DFT results

At the r2SCAN level, CrSbS (P213) shows a shear modulus of 54.6 GPa, a Young's modulus of 134 GPa, a Poisson ratio of 0.23, a density of 5.67 g/cm³, a hydrostatic bulk modulus of 81.5 GPa and a universal anisotropy index of 0.15.
According to r2SCAN, FePd2Pt8 (C2/m) has a mean Bader charge (Fe) of 1.07 e, a mean Bader charge (Pd) of 0.12 e and a mean Bader charge (Pt) of -0.16 e.